crystal; symmetry; case; method; remark; result
NbCaO3; R3c, no. 161; substitutional silver on the calcium site, 1 in every 6 substituted; AM05; -; mean density of states in a window of roughly ±0.4 eV centred on EF 0.295 states/eV per atom
Al2CuPt2Ru; P-4m2, no. 115; neutral copper vacancy, supercell size: 24 atoms; r2SCAN meta-GGA; -; mean density of states in a window of roughly ±0.4 eV centred on EF 0.681 states/eV per atom
GeTe2; P-3m1; -; DFT-LDA; -; mean density of states in a window of roughly ±0.4 eV centred on EF 0.559 states/eV per atom
In5As2Sb3; C2/m, no. 12; -; r2SCAN-L; -; mean density of states in a window of roughly ±0.4 eV centred on EF 0.534 states/eV per atom
ZnPtSr2; Amm2, no. 38; substitutional mercury on the zinc site, 1 in every 6 substituted; GGA-PBEsol; -; mean density of states in a window of roughly ±0.4 eV centred on EF 0.539 states/eV per atom
TiMg; P4/nmm, no. 129; substitutional zinc on the magnesium site, 1 in every 18 substituted; HSE06 hybrid DFT; -; mean density of states in a window of roughly ±0.4 eV centred on EF 0.439 states/eV per atom
Ti2ZnN; P63/mmc; Hg substituting for Zn, 25% Hg; HSE06 hybrid DFT; -; mean density of states in a window of roughly ±0.4 eV centred on EF 0.335 states/eV per atom
Co6Nb5Ta2; R-3m, no. 166; -; HSE06 hybrid DFT; -; mean density of states in a window of roughly ±0.4 eV centred on EF 0.711 states/eV per atom
CuZr2S4; I4_1/amd, no. 141; neutral copper vacancy, supercell size: 28 atoms; DFT-LDA; -; mean density of states in a window of roughly ±0.4 eV centred on EF 0.359 states/eV per atom
Nb5Ba2O9; P4/mmm, no. 123; substitutional lead on the niobium site (5-fold site), 1 in every 10 substituted; AM05; -; mean density of states in a window of roughly ±0.4 eV centred on EF 0.220 states/eV per atom
AlB2-type NbB2; P6/mmm, no. 191; substitutional indium on the niobium site, 1 in every 8 substituted; BLYP; -; mean density of states in a window of roughly ±0.4 eV centred on EF 0.366 states/eV per atom
TaNbCN; P3m1; Sb substituting for Ta (next to 6 C), 1 in 12; r2SCAN+rVV10; -; mean density of states in a window of roughly ±0.4 eV centred on EF 0.362 states/eV per atom
CaPt4Au8; C2/m; neutral Au-on-Pt antisite, 26-atom cell; r2SCAN+SOC; -; mean density of states in a window of roughly ±0.4 eV centred on EF 0.420 states/eV per atom
HfPtZn; P-62m; V substituting for Hf, 16.7% V; r2SCAN meta-GGA; doubtful; "mean density of states in a window of roughly ±0.4 eV centred on EF 0.533 states/eV per atom; net spin magnetisation per cell 2.3 μ_B; largest atomic spin magnetic moment 2.190 μ_B"
Sc2Cu4AlGa5; Cmmm; -; optB86b-vdW; -; mean density of states in a window of roughly ±0.4 eV centred on EF 0.310 states/eV per atom
Ru6Nb7B8; P6/m, no. 175; substitutional aluminum on the boron site (6-fold site), 1 in every 16 substituted; GGA-PBEsol; -; mean density of states in a window of roughly ±0.4 eV centred on EF 0.424 states/eV per atom